## the reaction Al(N(CH3)2)3* + ZrCp2Cl2* → Al(N(CH3)2)3Cl* + ZrCp2Cl* on Al-terminated D023-ZrAl3(110)
optB88-vdW//rev-vdW-DF2 results
remark: this method puts whole depositions too far uphill
reaction energy with each species adsorbed separately: -0.18 eV

## amorphous In-Ga-Zn oxide (In:Ga:Zn = 1:1:2), O atom (of those within 4 Å) whose 1s level changes most at an O vacancy (charge +2)
LAK ΔSCF on r2SCAN geometries results
remark: not checked against measurements; a learned potential made the glass; without the cell's charged background, about 0.2 eV higher per unit of positive charge; some sites aren't minima in HSE06; most sites include a lasting rearrangement of the glass
O 1s core-level shift (CLS) averaged over the 3 sites with 1 In, 1 Ga and 1 Zn as bonded neighbours, referenced to the mean O binding energy in the defect-free film: 0.57 eV

## PbZrO3 in Pbam, C in an interstitial position, in the growth that favours it most, with chemical potentials relative to the elements of -0.09 eV for C
r2SCAN with HSE06 band edges results
remark: a lower state may be missing; not checked against measurements
ΔE_f(q = -2) with the Fermi energy at the VBM: 9.37 eV
formation energy with the Fermi level at midgap: 2.26 eV

## amorphous phase of Zn2SiO4, reaction Si-O + CH3OH → Si-OCH3 + H-O of one molecule with one Si-O bond, at one 1.65 Å bond picked as typical, with the attacked Si bonded to 4 O, and the leaving O to 1 Si and 2 Zn at angles of 90° and 161° to the bond
PBE0-D3(BJ) on r2SCAN+rVV10 geometries results
remark: a learned potential made the glass; the attacked bond doesn't fully break
calculated zone-center band gap of the transition-state supercell: 4.67 eV
calculated supercell band gap at Γ in the product state: 4.80 eV

## AlN in the NaCl (B1) structure containing 16.7% iron on the metal sites, stress-free, one quasi-random Al40Fe8N48 cell
HSE06 on r2SCAN+rVV10 geometries results
remark: not checked against measurements; an electronic state is unsure
valence-band-edge shift from the wurtzite phase, referenced to the anions: 1.08 eV
ΔE_c relative to wurtzite (anion-aligned): -0.80 eV

## defect complex of an oxygen vacancy and an added nitrogen atom near the a-HfO2/a-SiO2 heterointerface, 2.0 Å into the amorphous HfO2 from interface 1
HSE06 results
remark: one site in one model; the passivant doesn't stay bonded at the defect; this method missed its lab check
isotropic hyperfine coupling constant A_iso of the 14N nucleus with the most spin density, charge state +4: 17.1 MHz

## zinc-blende GaSb in F-43m, missing Ga atom, net spin 1 μB at charge -2 and 0 μB at charge -3
DD-r2SCAN results
remark: depends on the cell's size; such barriers missed their lab check, and real ones can be far lower
classical electron capture barrier at charge -2 from the configuration coordinate diagram: 0.06 eV
Marcus-theory energy barrier to electron capture, initial charge -2: 0.14 eV
Marcus activation energy for hole capture by the defect in charge state -3: 0.65 eV

## HfN in Fm-3m, free-standing 0.76 nm diameter [100] nanowire, 18 atoms per repeat, as Hf9N9
r²SCAN results
density of states at the Fermi level: 0.530 states/(eV atom)

## interstitial O near the interface of amorphous Al2O3 on amorphous In3GaZn2O8, 2.3 Å into the amorphous Al2O3 from interface 1, bonded to 2 O at charge +2, bonded to 1 Al + 1 In + 1 Zn at charge -2
HSE06 results
remark: one site in one model; the defect moves or rebonds away from this site; its depth differs with its charge; this method missed its lab check
+1/0 trap level above the valence band edge of amorphous In3GaZn2O8: 1.07 eV
thermodynamic transition level (+1/0), energy below the conduction band minimum of amorphous In3GaZn2O8: 1.19 eV
+1/0 trap level above the valence band edge of amorphous Al2O3: 0.89 eV
thermodynamic transition level (+1/0), energy below the conduction band minimum of amorphous Al2O3: 4.54 eV
0/-2 trap level above the valence band edge of amorphous In3GaZn2O8: 1.89 eV
thermodynamic transition level (0/-2), energy below the conduction band minimum of amorphous In3GaZn2O8: 0.37 eV

## an α-In2Se3-type monolayer of Al2SSe2 (S-Al-Se-Al-Se from the bottom), relaxed from a polar start, fourfold metal below and sixfold above
HSE06 on r2SCAN+rVV10 geometries results
remark: not checked against measurements; another form is lower than the polar one
VBM with respect to the top-side vacuum level (at 0.20 of the way from Γ to M): -6.946 eV
CBM at M vs. vacuum (top surface): -4.963 eV

## antipolar orthorhombic (Pbca) HfO2 with Ca on 6.25% of the cation sites and Nb on 12.5% of the cation sites, stress-free, one quasi-random Hf26Nb4Ca2O64 cell
r2SCAN+rVV10 results
Q_Bader(Nb), mean: 2.87 e
Q_Bader(Hf), mean: 2.73 e
Q_Bader(Ca), mean: 1.58 e
Q_Bader(O), mean: -1.34 e

## ordinary-density a-SiO2 constructed with a bond-switching algorithm, reaction Si-O + HBr → Si-Br + H-O of one molecule with one Si-O bond, at one 1.6 Å bond picked as typical, with the attacked Si bonded to 4 O, and the leaving O to 2 Si at an angle of 147° to the bond
transition-state theory on r2SCAN+rVV10 results
remark: not checked against measurements; the glass is a bond-switching model; the highest of 3 saddles; the attacked bond doesn't fully break; a higher saddle may lie on the way; no tunnelling or back reaction
log10 of the pre-exponential factor in s⁻¹ at 25 °C, including the zero-point contribution: 11.1
log10 of the reaction rate constant k in s⁻¹ at 400 °C, starting from the molecular precursor state beside the bond: -2.7
log₁₀ k_eff (effective rate per bond in s⁻¹, equilibrium with 1 bar gas, 400 °C): -10.4
log10 of the pre-exponential factor in s⁻¹ at 400 °C, including the zero-point contribution: 11.8
log10 of the reaction rate constant k in s⁻¹ at 900 °C, starting from the molecular precursor state beside the bond: 3.7
log₁₀ k_eff (effective rate per bond in s⁻¹, equilibrium with 1 bar gas, 900 °C): -3.6

## reaction Ru(C2H5)Cp(CO)2* → Ru(C2H4)Cp(CO)2* + H* on Ru(10-15) precovered with 8.9 O per nm², 1.69 nm² cell
harmonic transition-state theory on RPBE//rev-vdW-DF2 results
remark: the layer has a lower arrangement that the search missed; the layer rearranges into a higher form than its reference, and a lower one may exist; the search may have missed a lower arrangement of the layer; may be too fast, as any rise to the separated fragments isn't counted; further bonds break past the saddle
log10 of the reactive uptake coefficient at 300 °C, excluding site blocking by the layer: -22.7

## single Ta adatom at a close-packed step on vicinal Cu(100)
transition-state theory on r2SCAN+rVV10 results
remark: this method missed its lab check on barriers; the adatom is metastable, as it's lower once it enters or rearranges the surface; functionals disagree on its spin
step-edge diffusion hop rate per path along the lower side of the step at 25 °C: 650000 s⁻¹
step-edge diffusion hop rate per path along the lower side of the step at 100 °C: 1.3e+07 s⁻¹
step-edge diffusion hop rate per path along the lower side of the step at 250 °C: 4.1e+08 s⁻¹
step-edge diffusion hop rate per path along the lower side of the step at 400 °C: 2.8e+09 s⁻¹

## amorphous Al2O3/amorphous SiO2 heterostructure, Al atom (bonded to 4 O at 1.72 to 1.80 Å; 2.0 Å from the defect's centre; 3.2 Å into the amorphous Al2O3 from the interface) at an O vacancy with added 2 H (charge +4; 2.4 Å into the amorphous Al2O3 from the interface) in a stack
PBEsol ΔSCF on HSE06 geometries results
remark: atoms' shifts narrowly missed their lab check; one small model of the interface; includes a wider rearrangement of the stack; an unsure alignment; atoms move off their sites; the passivant doesn't stay bonded at the defect; the frozen core made Al's shifts 12% off in test molecules
ΔBE(Al 2p) vs. the interior mean of defect-free amorphous Al2O3: 1.55 eV
Al 2p core-level shift in the initial-state approximation, relative to the average for atoms inside the amorphous Al2O3 in the absence of the defect: 1.44 eV
final-state contribution to the Al 2p core-level shift relative to the mean line inside defect-free amorphous Al2O3: 0.11 eV

## amorphous multicomponent oxide with In, Ga and Zn cations in a mole ratio of 2:1:1, O atom (bonded to 3 In and 1 Ga; 2.48 Å from the defect) at an O vacancy with one H 3.4 Å away (charge -1; as H on metal; the missing O was bonded to 3 In and 1 Zn; the metals nearest to the vacant site are Ga at 1.6 Å, In at 1.7 Å, In at 2.4 Å, Zn at 3.0 Å and In at 3.6 Å)
r²SCAN results
remark: such values missed their lab check; a learned potential made the glass; metals trap two of the electrons, and in HSE06 such forms are almost never as stable as charge +1
¹⁷O QCC (C_Q): 3.49 MHz
electric-field-gradient (EFG) asymmetry η: 0.47

## bond-cleaving attack of water, assisted by NH3, on the Si–N bond of the SiON cluster model Si(OSiH3)(NH2)2-NHSiH3 in the aqueous phase, 3 further explicit waters, etchant at 1 mol/L, associative path
PBE0-D3(BJ)/SMD//B3LYP-D4 results
remark: this method missed its lab check; probably overstates the barrier, as another protonated group would leave first; ωB97M-V's Si-N barriers are far below those from measured etch rates
activation free energy at 25 °C (largest rise from the reactants or any earlier minimum): 48.4 kJ/mol
log₁₀(k_TST/s⁻¹) per bond (25 °C, [etchant] = 1 M): 4.3

## SiH2I2_ad on the CoSi(100) facet terminated by both Co and Si and already bearing Cl adatoms at an areal density of 8.5 nm⁻², 1.17 nm² cell
RPBE//rev-vdW-DF2 results
remark: the same calculation in rev-vdW-DF2 missed its lab check on clean surfaces; the surface itself rearranges; it may split as it lands
energy of adsorption (negative = exothermic): 0.21 eV

## C in Fd-3m, B on C's site next to Be on C's site, charge 0, spin 1/2, about Cs symmetry, nucleus: C with 4 C at 1.53 to 1.55 Å, 2.41 Å from the atom with the most spin, mean of 2 alike
PBEsol on HSE06 geometries results
remark: probably depends on the cell's size
¹³C isotropic hyperfine parameter a_iso: 7.59 MHz
¹³C anisotropic hyperfine parameter b (A∥ = a + 2b): 3.72 MHz
Voronoi atomic spin population ρ: 0.025 electrons

## bare (0001)-oriented cobalt surface, ordered monolayer of the carboxylic acid C12H24O3 (R-COOH → RCOO* + ½ H2, R = 11-hydroxyundecyl), 3.81 molecules per nm², 1 per cell
BEEF-vdW on rev-vdW-DF2 geometries results
remark: this kind of calculation missed its lab check; such changes were mostly too negative
work function shift relative to the uncoated surface: -2.25 eV

## Al3Sc in Pm-3m, copper on a scandium site at a coherent twin boundary (CTB) on (111), a mirror twin
r2SCAN (VASP) results
remark: not checked against measurements; the reference site may not be converged
segregation energy at the site closest to the fault plane (negative = bound): -0.168 eV
ΔE_seg (most favorable site near the fault, negative = segregation favored): -0.187 eV
change in the fault energy per 1% of sites (of the Sc sites, estimated for a dilute random solution): -2.5 mJ/m²

## bare Rh(111), O atom (bonded to N) of intact adsorbed Co(CO)3(NO), coverage 1.01 per nm²
r2SCAN ΔSCF on r2SCAN+rVV10 geometries results
remark: not checked against measurements; at best metastable, as a reacted form is lower
O 1s BE shift, initial-state part (adsorbate-free surface WF added, reference: O bonded to N in gas-phase Co(CO)3(NO)): 0.35 eV

## zinc-blende GeSi, substitutional Cr on the Ge site, ordered model, charge -1, 3 unpaired electrons
r²SCAN results
remark: rough, as its electronic state depends on the k-points
minimum principal value of the onsite force-constant tensor Φ_ii of the chromium atom: 9.7 eV/Å²
on-site force constant of Cr along the intermediate principal axis: 9.7 eV/Å²
on-site IFC of Cr (stiffest axis): 13.4 eV/Å²

## Si(100)-(2×1) surface with all dimers doubly occupied by Br (one per dimer atom), one impact of a neutral 25 eV Ar atom, incident along the normal, aimed at a point 0.1 Å from the middle of the widest gap between the top atoms, on a line that passes 1.90 Å from Si 1.2 Å below the top and 0.15 Å from Si 2.5 Å below the top, slab at 0 K
r2SCAN molecular dynamics results
remark: not checked against measurements; the slab is thin for this impact; not converged with the k-mesh; one trajectory, not a mean
relaxed depth of the Ar that stays below the host's highest atom, negative above it: 3.3 angstrom
distance from the Ar that stays to the nearest Si atom (after relaxing): 2.84 Å
N_broken, slab bonds still broken between remaining atoms after relaxing: 6
number of bonds formed anew between the slab's remaining atoms, relaxed structure: 8

## diffusion of the pair of substitutional Mo and a vacancy on Ti sites along the (131) twin boundary in C54 TiSi2, with a the shortest axis and c the longest
RPBE results
remark: not checked against measurements; a path might leave an antisite behind; may depend on the cell's width; a lower path may exist
migration energy in the plane, orthogonal to [10-1]: 4.61 eV
minimum migration barrier over directions, relative to the bulk value: -0.51 eV
migration barrier in the easiest direction minus the bulk's, plus the segregation energy: -1.53 eV

## Si–O bond cleavage in SiF3-OSi(OH)3 (a cluster model of SiO2) by HF2⁻ in aqueous solution, 4 further explicit waters, etchant at 1 mol/L, associative path
ωB97M-V/SMD//B3LYP-D4 results
remark: this method missed its lab check
activation free energy at 25 °C (largest rise from the reactants or any earlier minimum): 21.5 kJ/mol
log₁₀(k_TST/s⁻¹) per bond (25 °C, [etchant] = 1 M): 9.0

## amorphous multicomponent oxide with In, Ga and Zn cations in a mole ratio of 2:1:3, In atom (bonded to 5 O and 1 H; to 6 O without the defect; 2.23 Å from the defect) at an O vacancy holding one H (charge +1; as H on metal; the missing O was bonded to 1 In, 1 Ga and 2 Zn; nearest metals Zn at 1.8 Å, Zn at 1.9 Å, In at 2.2 Å, Ga at 2.3 Å and Zn at 3.4 Å)
r²SCAN results
remark: such values missed their lab check, which had only other elements; a learned potential made the glass
C_Q (e²qQ/h) of ¹¹⁵In: 335 MHz
electric-field-gradient (EFG) asymmetry η: 0.50

## β-Si3N4 (10-10) surface without adsorbates, C atom (bonded to 3 H and N; one of 8 alike) of intact adsorbed Hf(NMe2)4, coverage 0.76 per nm²
r2SCAN on r2SCAN+rVV10 geometries results
remark: at best metastable, as a reacted form is lower; a bond of the surface opens
Bader atomic charge q(C) in the electronic ground state: 0.47 e
Bader charge on core-ionised C, counting the hole's positive charge: -0.74 e
Bader electrons gained by the adsorbate upon core-hole creation (overestimates the charge transfer): 0.15
spread of the C 1s initial-state shifts across like atoms (highest minus lowest): 1.01 eV

## hexagonal La2O3 in P-3m1, substitutional Mn on the La site, charge -1, spin 5/2, about C3v symmetry, nucleus: La with 7 O at 2.37 to 2.82 Å, 3.91 Å from the atom with the most spin, mean of 6 alike
r2SCAN on HSE06 geometries results
Voronoi atomic spin population ρ: 0.005 electrons

## gaseous BeS, name: beryllium monosulfide
binary-encounter-Bethe (BEB) theory on G0W0 levels//ωB97X-D3(BJ) results
remark: this method missed its lab check
total electron ionization (EI) cross-section maximum: 7.52 Å²

## gaseous InMe2(iBu), name: isobutyldimethylindium
CCSD(T)//ωB97X-D3(BJ) results
remark: not checked against measurements
first vertical ionization energy: 8.64 eV
AIE: 7.66 eV
EA (adiabatic): 0.34 eV
vertical detachment energy of the anion: 1.04 eV

## bare Ta(110), surface Ta atom (bonded to 10 Ta, and to Si of the adsorbate; level with the adsorbate-free surface's top heavy atom) beside the adsorbed product of the step SiH4 → SiH3* + H*, coverage 0.81 per nm²
RPBE ΔSCF on r2SCAN+rVV10 geometries results
remark: its lab check passed, but had no case like this; the product may have lower forms
Ta 4f7/2 binding energy (referenced to the Fermi level, calibrated to one measured line): 21.79 eV
XPS chemical shift of Ta 4f7/2 from the substrate component: 0.22 eV